crystal, symmetry, case, functional, remark, result
oxidation of the Si–Ge bond in SiH(OH)2-GeH3 (a cluster model of SiGe) by aqueous H2O2 in the presence of F⁻, -, "3 further explicit waters, etchant at 1 mol/L, its parts already together, multistep oxidation", LC-ωPBE-D3(BJ)/SMD//B3LYP-D4, this method missed its lab check; the change with temperature is unreliable; ωB97M-V's barriers for Ge and SiGe are far above those from measured etch rates, base-10 logarithm of the per-bond Eyring rate in s⁻¹ at 80 °C and a pre-associated etchant concentration of 1 mol L⁻¹ -1.2
β-Si3N4(10-10) with 4.5 NH2 and 4.5 NH per nm², -, "etch step (*N)2SiF2 + HCl(g) → (*N)SiClF2 + *NH (HCl breaking the Si-N back bond; once the site has reacted with 1 HF), 1.32 nm² cell", HSE06-D3(BJ)//r²SCAN+rVV10 with a ωB97M-V cluster correction, r2SCAN+rVV10 missed its lab check on barriers; a higher saddle may lie on the way; the saddle covers only a later part of the step; the saddle covers only part of the step, energy barrier for the reverse reaction 1.64 eV
protolytic elimination of CH4 from Pt(CH3O)(CH3)(CO)2 + CH3OH to form Pt(CH3O)2(CO)2 in the gas phase, -, -, PW6B95-D3(BJ)//ωB97X-D3(BJ), the same calculation in ωB97M-V missed its lab check on activation energies, "enthalpy of activation at 298 K (singlet pathway, from separated reactants) 192.2 kJ mol⁻¹"
aqueous [In(H3SiO4)2(H2O)5]⁺, -, "pentagonal bipyramidal, singlet, ligand bound by 2 O, protonated at O ×6; ligand, in any protonation state: silicate", B3LYP-D4/C-PCM with no outer waters, -, O–H bond length for the most positively charged H 0.971 Å; ZPE 580.2 kJ mol⁻¹; CN_In 7
m-hafnia, -, "Sc_Hf–Vac_O center, charge 0, spin 1/2, on the O site with 3 Hf at a mean 2.08 Å, about C1 symmetry, nucleus: O with 3 Hf at 2.05 to 2.11 Å, 2.11 Å from the atom with the most spin", r²SCAN on HSE06 geometries, in a test radical the isotropic part was over 25% off the all-electron value, isotropic hyperfine parameter a for ¹⁷O -8.14 MHz; anisotropic ¹⁷O hyperfine coupling constant b (A∥ = a + 2b) -3.37 MHz
amorphous oxide of In and Ga in the atomic ratio 2:1, -, "O atom (bonded to 4 In and 1 Ga; 2.86 Å from the defect) at an O vacancy holding one H (charge +1; as H on metal; the missing O was bonded to 4 In; nearest metals In at 2.0 Å, In at 2.2 Å, In at 2.3 Å, In at 2.6 Å and In at 3.6 Å)", r2SCAN, "not checked against measurements; a learned potential made the glass; without the cell's charged background, about 0.2 eV higher per unit of positive charge; with the core hole its sign may differ", "initial-state oxygen 1s core-electron binding energy minus its mean value in the film without defects -0.07 eV; ΔEB(O 1s, initial state) with respect to the same site in the defect-free cell -0.04 eV"
SiC (silicon carbide), "P6_3mc, no. 186", "Sc_Si at the C core of the vacancy-type Frank partial, 4H polytype, Burgers vector 1/4[0001], line along ⟨11-20⟩, fault plane (0001), lowest core structure found, one defect per 12.3 Å of line", r2SCAN, -, "dNN(Sc) at the dislocation core, q = -1 2.10 Å; q_Löwdin(Sc) at the dislocation core, defect charge q = -1 1.04 e; distance of the lowest-energy site from the dislocation core centre, charge state -1 2.5 Å; excess Voronoi cell volume in the defect-free core at its preferred segregation site (charge state -1) 10.4 %"
C, Fd-3m, "Zn on C's site, net spin 1 μB at charge -1 and 0 μB at charge -2", DD-r²SCAN, -, mass-weighted atomic displacement between the relaxed -1 and -2 charge states 0.59 amu^½ Å; largest shift in atomic position between the relaxed -1 and -2 charge states 0.06 Å
amorphous oxide of In and Zn in the atomic ratio 2:1, -, "O atom (neighbours Zn at 1.97 Å (which has 4 O), Zn at 2.02 Å (5 O), In at 2.13 Å (6 O), In at 2.17 Å (6 O)), defect-free, quenched sample 5, 1 eV broadening, energy scale calibrated to ZnO's measured peak", r²SCAN with half a core hole, such values missed their lab check; a learned potential made the glass, O K-edge absorption onset at a cross section of 0.25 Mb 531.99 eV; O K-edge absorption centroid position in the 528–548 eV window 538.75 eV; O K-edge XANES peak energy (peak 1 of 2) 536.5 eV; O K-edge absorption peak energy (2nd of 2 peaks) 541.7 eV
reaction Ni(dmap)2* → Ni(dmap)* + dmap* on Al/Ni-terminated NiAl(110) precovered with 4.9 C2H5 per nm², -, "1.64 nm² cell, dmap: 1-dimethylamino-2-propoxide", rev-vdW-DF2, "this method missed its lab check on clean surfaces' barriers; the layer rearranges into a higher form than its reference, and a lower one may exist; the saddle is mainly another motion than the bond's breaking; DFT didn't follow the whole path", activation barrier relative to the adsorbed reactant 1.08 eV
"initially bare TiN(100), after adsorbing 16.8 S per nm²", -, 0.71 nm² cell, r²SCAN+rVV10, "a rebuilt layer, which a real surface needn't reach; from a provisional projection; the slab may be too thin", average ICOHP of the intact N–Ti back bonds before surface modification (lifted surface N bonded to 1 added S) -3.39 eV; ICOHP_avg of retained N–Ti back bonds following the modification step (lifted surface N coordinated by 1 introduced S) -3.82 eV
oxygen vacancy near the a-HfO2/a-SiO2 interface, -, 0.3 Å into the amorphous HfO2 from interface 1, HSE06, one site in one model; shallow levels aren't counted; a lower structure may be missing, stable charge q with the Fermi energy at the amorphous HfO2 conduction-band edge -2 e
the reaction MoCp(CO)2* → Mo(CO)2* + (Cp)* on Mo(110) precovered with 11.4 O per nm², -, 1.75 nm² cell, optB88-vdW//rev-vdW-DF2, "the same calculation in rev-vdW-DF2 missed its lab check on clean surfaces' barriers; the layer has a lower arrangement that the search missed; the barrier may be far too high, as the path may not begin at the reactant's lowest pose; the surface itself rearranges; the layer rearranges into a higher form than its reference, and a lower one may exist; the saddle is mainly another motion than the bond's breaking", activation barrier relative to the adsorbed reactant 2.80 eV
"initially bare Al(110), then modified (added O: 4.4 per nm²)", -, "recoil ejection of O from the surface, kick along the outward normal to the O atom, which has 2 O-Al bonds to the surface and is outermost, 0.90 nm² cell at 0 K, one trajectory after a recoil of 10.63 eV", r²SCAN molecular dynamics, -, "E_kin,⊥ of the O atom at 4.87 fs 9.10 eV; E_kin,⊥ of the O atom at 10.43 fs 6.10 eV; E_kin,⊥ of the O atom at 16.18 fs 3.81 eV; E_kin,⊥ of the O atom at 25.02 fs 2.38 eV; E_kin,⊥ of the O atom at 35.67 fs 1.71 eV; E_kin,⊥ of the O atom at 48.05 fs 1.21 eV"
the reaction Hf(N(CH3)2)3(NH3)* → Hf(N(CH3)2)3(NH2)* + H* on Hf/N-terminated HfN(100), -, -, harmonic transition-state theory on r²SCAN+rVV10//rev-vdW-DF2, "the same calculation in rev-vdW-DF2 missed its lab check on barriers; the barrier may be too low, as DFT didn't follow the whole path", "base-10 logarithm of the forward reaction rate constant in s⁻¹ at 200 °C 10.6; base-10 logarithm of the forward reaction rate constant in s⁻¹ at 300 °C 10.8; base-10 logarithm of the forward reaction rate constant in s⁻¹ at 400 °C 11.0; 300 °C reverse rate constant per site at unit coverages, log10(k/s⁻¹) -8.9"
N2H4* → 2 NH2* on O-precovered Ru(0001) (5.9 O/nm²), -, 1.02 nm² cell, r²SCAN+rVV10//rev-vdW-DF2, not checked against measurements, "energy change of the surface reaction, each species adsorbed on its own -1.04 eV"
"I-adsorbed Si(111) (θ = 7.8 I/nm², clean starting surface: 2×2 with adatoms and rest atoms)", -, 1.53 nm² cell, rev-vdW-DF2//r²SCAN+rVV10, "a rebuilt layer, which a real surface needn't reach; r2SCAN+rVV10 missed its lab check on level shifts", "change in vacuum level on surface modification, aligned to the potential in the slab interior 0.24 eV"
amorphous oxide of In and Ga in the atomic ratio 1:2, -, "O atom (bonded to 1 In and 2 Ga; 3.75 Å from the defect) at interstitial H (charge -1; as a hydroxyl; nearest metals Ga at 2.4 Å, Ga at 2.4 Å, Ga at 2.5 Å, Ga at 2.7 Å and In at 2.9 Å)", HSE06 on r²SCAN geometries, "such values missed their lab check; a learned potential made the glass; metals trap two of the electrons, and in HSE06 such forms are almost never as stable as charge +1; includes a lasting rearrangement of the glass", ¹⁷O C_Q 4.72 MHz
a Ge vacancy near the interface of SiO2 on Si0.75Ge0.25(001) strained to Si, -, "4.7 Å into the Si0.75Ge0.25 from interface 2, at a site bonded to 1 Ge + 3 Si", HISS, one site in one model; shallow levels aren't counted; a nearby site is lower; a lower state of another sort isn't counted; the defect moves or rebonds away from this site, preferred charge state in the p-type limit (Fermi level at the Si0.75Ge0.25 VBM) 1 e; q (EF at Si0.75Ge0.25 CBM) -2 e
"oxygen-deficient tetragonal Hf0.5Zr0.5O2 (P42/nmc), 3.12% of O sites vacant with no charge compensation", -, "clamped to the polar phase's (111) plane at +2% biaxial strain, in its own lowest orientation, one quasi-random Hf16Zr16O62 cell", HSE06 on r²SCAN+rVV10 geometries, "not checked against measurements; the tetragonal cell is distorted, and is tetragonal only on average", "highest occupied level relative to that of the polar Pca2_1 film, aligned at the anions 0.39 eV; CBM relative to the polar Pca21 film's CBM, anion-aligned 0.05 eV"
amorphous oxide of In and Ga in the atomic ratio 1:5, -, "O atom (bonded to 1 In and 2 Ga; 2.56 Å from the defect) at interstitial H (charge -1; as H on metal; nearest metals Ga at 1.7 Å, In at 1.8 Å, Ga at 2.3 Å, In at 2.8 Å and Ga at 3.6 Å)", LAK on r²SCAN geometries, such values missed their lab check; a learned potential made the glass; usually not the lowest form at this charge, ¹⁷O C_Q 5.61 MHz
amorphous-phase In2O3, -, "O atom (bonded to 4 In; 3.99 Å from the defect) (the lower in coupling of 2 such) at interstitial H (charge -1; as a hydroxyl; nearest metals In at 2.4 Å, In at 2.5 Å, In at 2.7 Å, In at 2.9 Å and In at 2.9 Å)", r2SCAN, "such values missed their lab check; a learned potential made the glass; it may ionize in a larger cell; metals trap two of the electrons, and in HSE06 such forms are almost never as stable as charge +1; includes a lasting rearrangement of the glass", ¹⁷O C_Q 2.23 MHz; EFG tensor asymmetry 0.55
non-crystalline In–Ga–Zn oxide with [In]:[Ga]:[Zn] = 3:2:1, -, "O atom (bonded to 2 In, 1 Ga and 1 Zn; 3.51 Å from the defect) at an O vacancy holding one H (charge -1; as H on metal; the missing O was bonded to 1 In and 2 Ga; nearest metals Ga at 1.8 Å, In at 2.4 Å, Ga at 2.8 Å, In at 3.4 Å and Ga at 3.5 Å)", LAK on r²SCAN geometries, "such values missed their lab check; a learned potential made the glass; it may ionize in a larger cell; metals trap two of the electrons, and in HSE06 such forms are almost never as stable as charge +1", ¹⁷O C_Q 2.17 MHz
Ti at the Rh(111)/bilayer graphene coincidence interface, -, "one solute atom per 0.81 nm², matched at 13:16 surface cells, rotated by 13.9°, graphene strained by -1.6% and -1.6%", RPBE+D4, "the same calculation in r2SCAN missed its lab check; an idealized interface, with no sites tried inside the graphene; its dispersion energy is unsure; its electronic state is unsure", "Rice-Wang strengthening energy per solute atom (positive = strengthening, negative = embrittling), solute remaining on the Rh surface 0.04 eV"